DFT results

crystal	symmetry	system	functional	remark	result
orthorhombic Zn$_2$Cd$_2$S$_3$Se	Amm2	Hg on the Zn site (HgZn), substitution level 1/8	SG4	-	calculated widest gap near the Fermi level 0.861 eV; calculated gap between filled and empty levels 0.861 eV
monoclinic Zn$_9$Mg$_2$Ca	C2/m	-	GAM	-	density of states within about 0.4 eV of the Fermi level 0.272 states/eV per atom
orthorhombic Ni$_5$Co	Cmmm	(010) surface, slab thickness = 10.4 Å	HSE06 hybrid DFT	doubtful: the run may have ended in a false, metastable or unconverged electronic or spin state	work function 4.4 eV
Ni$_3$IrSe$_8$	-	neutral vacancy on the Se sublattice (VSe) (next to 3 Ni) in a sheet, 36 atoms/cell	HSE06 hybrid DFT	-	density of states within about 0.4 eV of the Fermi level 0.311 states/eV per atom
NbGaF6	P312	-	HSE06 hybrid DFT	-	calculated widest gap near the Fermi level 4.897 eV; calculated gap between filled and empty levels 4.897 eV
orthorhombic Nb$_5$Si$_3$ (pentaniobium trisilicide)	Fmmm	In on the Si site (InSi) (site 3 of 3), substitution level 1/12	HSE06 hybrid DFT	-	substitution energy 3.2 eV
cotunnite hafnium dioxide	Pnma	Sr on the Hf site (SrHf), substitution level 1/16	DFT-LDA	doubtful: it includes the strain energy of another functional's geometry	substitution energy 8.1 eV
orthorhombic AgSe$_2$NbO$_7$	Cmcm	S on the Se site (SSe), substitution level 1/8	r2SCAN+D3(BJ)	-	substitution energy -1.0 eV
tetragonal CaWO$_4$ (calcium tungsten oxide)	I4$_1$/amd	N on the O site (NO), substitution level 1/24	GGA-PBEsol	doubtful: differences from other cells or methods may come from unequal k-meshes, smearings or other settings	largest spin moment on one atom 0.559 μB
rhombohedral Tl$_2$YNaCl$_6$	R-3	(10-10) surface, slab thickness = 8.7 Å	PET-OMat-S (machine-learned potential)	-	surface energy 0.2 J/m²
YScGe2	Pmc21	-	r2SCAN+D3(BJ)-ATM	-	density of states within about 0.2 eV of the Fermi level 0.432 states/eV per atom
Ir3Rh2	I4/mmm	Mn substituting for Rh, 1 in 10	HSE06 hybrid DFT	doubtful	substitution energy -0.8 eV
tetragonal InScY$_2$O	P4/mmm	neutral Y on the In site (YIn), 30-atom cell, chemical potentials of the pure elements	r2SCAN meta-GGA	-	defect formation energy 3.0 eV
monoclinic ZnBe$_2$Te$_3$	Cc	neutral vacancy on the Be sublattice (VBe) (site 2 of 2), 36 atoms/cell	DFT-LDA	doubtful	net spin moment of the cell 0.422 μB; largest spin moment on one atom 0.045 μB
monoclinic Al$_2$GaInO$_6$	C2/c	-	r2SCAN+D3(BJ)-ATM	-	energy of formation -2.6 eV per atom
orthorhombic AgCuCo$_6$	Pmm2	-	WC	-	density of states within about 0.4 eV of the Fermi level 1.069 states/eV per atom; spin polarisation near the Fermi level -70.62 %; largest spin moment on one atom 1.774 μB
cubic LiPF$_6$ (lithium hexafluorophosphate)	Fm-3m	(110) surface, slab thickness = 12.9 Å	HISS	doubtful: it includes the strain energy of another functional's geometry	surface energy 0.2 J/m²
trigonal IrLa$_6$Te$_2$	P31m	neutral vacancy on the Te sublattice (VTe), 27 atoms/cell	HSE06 hybrid DFT	-	density of states within about 0.4 eV of the Fermi level 0.901 states/eV per atom
tetragonal Pd$_8$Fe	I4/mmm	neutral interstitial O (O$_\text{i}$), 27 atoms/cell	r2SCAN meta-GGA	-	density of states within about 0.4 eV of the Fermi level 0.870 states/eV per atom; spin polarisation near the Fermi level -29.64 %; largest spin moment on one atom 3.533 μB
L21 AlFeCo$_2$	-	vanadium on the Al site, 12.5% V doping	PBEsol+DMFT	-	largest lasting moment of a d shell in the paramagnet 2.538 μB; largest instantaneous moment of a d shell 2.750 μB
tetragonal AuZr$_4$As	P4/mcc	Sc on the Zr site (ScZr), substitution level 1/16	PET-MAD-S 1.6 (machine-learned potential)	-	substitution energy -0.1 eV
cubic SnFrBr$_3$	Pm-3m	Al on the Sn site (AlSn), 25% Al doping	GGA-PBEsol	doubtful	calculated widest gap near the Fermi level 0.258 eV
L12 Pd$_3$V	-	-	DFT-LDA	-	net moment 0.3 μB per atom
tetragonal Au$_3$Hf$_2$	P4/nmm	(100) surface, slab thickness = 3.5 Å	r2SCAN+SOC	-	work function 4.2 eV
hexagonal Bi$_2$GaLa	P6/mmm	Ge on the Bi site (GeBi) (next to 4 Bi and 4 La), substitution level 1/24	PET-MAD-S 1.6 (machine-learned potential)	-	substitution energy 0.6 eV
BaSi2	P6/mmm	Cs substituting for Ba, 6.25% Cs	r2SCAN-L	-	density of states within about 0.4 eV of the Fermi level 0.511 states/eV per atom
hexagonal PdCu$_7$Sr$_8$	P-6m2	distant dopant pair	BEEF-vdW	-	density of states within about 0.4 eV of the Fermi level 0.597 states/eV per atom
cubic AlMnNb$_6$	Pm-3	Cr on the Mn site (CrMn), substitution level 1/4	HSE06 hybrid DFT	-	density of states within about 0.4 eV of the Fermi level 0.502 states/eV per atom
cubic SnCu$_3$	Pm-3m	(111) surface, slab thickness = 11.0 Å	r2SCAN meta-GGA	-	mean distance to the nearest neighbour 2.612 Å; distance between the film's outermost nuclei 9.341 Å; shortest distance between two atoms 2.534 Å
orthorhombic NbVO$_4$	Pbcn	(010) surface, slab thickness = 11.5 Å	WC	-	density of states within about 0.2 eV of the Fermi level 0.483 states/eV per atom; spin polarisation near the Fermi level 99.79 %; largest spin moment on one atom 1.790 μB
tetragonal Mo$_2$W$_2$GeSi$_7$	P4mm	neutral vacancy on the Mo sublattice (VMo) (next to 10 Si), 48-atom cell, chemical potentials of the pure elements	HSE06 hybrid DFT	doubtful: it includes the strain energy of another functional's geometry	defect formation energy 4.7 eV
monoclinic Ni$_2$Co$_3$Ru$_2$	Cm	(010) surface, slab thickness = 8.9 Å	r2SCAN meta-GGA	-	density of states within about 0.2 eV of the Fermi level 0.964 states/eV per atom; spin polarisation near the Fermi level -38.67 %; largest spin moment on one atom 2.150 μB